{"compound": "hexagonal ScB7N8", "space_group": "P-6m2", "method": "PBE+D3(BJ)", "volume [Å³ per atom]": 10}
{"compound": "orthorhombic Ga3PAs2", "space_group": "Pmm2", "system": "biaxially strained by +1% in the (100) plane", "method": "GGA-PBEsol", "longest distance from P to its first shell of neighbours [Å]": 2.388, "strain normal to the (100) plane [%]": -0.482}